Simulation summary

| formula | space group | system | functional | remark | result |
|---|---|---|---|---|---|
| TiNb<sub>5</sub> (100) surface | Cmmm | slab thickness = 9.2 Å | HSE06 | doubtful: it includes the strain energy of another functional's geometry | specific surface energy 2.17 J m-2 |
| Ta<sub>3</sub>Mo<sub>2</sub> | R-3m | - | LDA | - | density of electronic states g(E) within roughly 0.4 eV on either side of the Fermi level 0.749 states/eV per atom |